Calculated properties

crystal; space group; system; functional; ΔE_f [eV per atom]
BaY2Mg2C3; P4mm; -; DFT-r2SCAN; -0.17
ScNb2C2; R-3m; -; DFT-PBEsol; -0.59
V2Ru3Sb; P-3m1; -; DFT-PBEsol; -0.12
Zn2OSe; P21; -; r2SCAN+rVV10; -1.20
Hf8Mo8Te35; P-3; spin polarisation off; r2SCAN+rVV10; -0.58
KIrO4; I41/a; -; DFT-r2SCAN; -0.93
BiCrBPTe6; P-1; -; r2SCAN+rVV10; -0.19
Tl2SnS2; Fddd; -; DFT-PBEsol; -0.35
WOI2; P-1; -; r2SCAN+rVV10; -0.88
Au2UTe6; C2/m; -; r2SCAN+rVV10; -0.32
Sc2SnO5; Cmcm; -; DFT-r2SCAN; -3.07
La5Ni2; C2/c; -; DFT-r2SCAN; -0.19
Ca4IrAlSi2; I4/mcm; -; DFT-r2SCAN; -0.47
Ag2Bi2O3; P1; -; r2SCAN+rVV10; -0.89
Ti3InBi; P4/nmm; -; r2SCAN+rVV10; -0.21
CaFe2O4-type SrY2O4; -; -; DFT-r2SCAN; -3.63
ZnPdScF7; P21212; -; DFT-r2SCAN; -2.88
BiPo2O5F; P3m1; -; DFT-r2SCAN; -1.29
SnGe2O5; P21/c; -; r2SCAN+rVV10; -1.74
NaFeSe2; Fddd; -; DFT-r2SCAN; -0.76
MnZrF8; Cmmm; -; DFT-r2SCAN; -3.21
MgRu3Sb3; P21/c; -; r2SCAN+rVV10; -0.17
Mn2TaV3Sb2Te4; P-3m1; -; r2SCAN+rVV10; -0.41
YPtCrO5; P212121; -; r2SCAN+U; -2.25
Ru4B; P-6m2; -; DFT-r2SCAN; -0.10
CaGa4As4; P-3m1; -; r2SCAN+rVV10; -0.60
LiLaO2; P4/mmm; -; DFT-r2SCAN; -2.91
Pb2TiO6; Pbcn; -; r2SCAN+rVV10; -1.81
ScVN2; R-3m; -; DFT-r2SCAN; -1.69
HfSi6; Cmmm; -; DFT-r2SCAN; 0.11
Nb2SiO7; P21; -; r2SCAN+rVV10; -2.94
TaWCo4B2; P21/m; -; DFT-r2SCAN; -0.30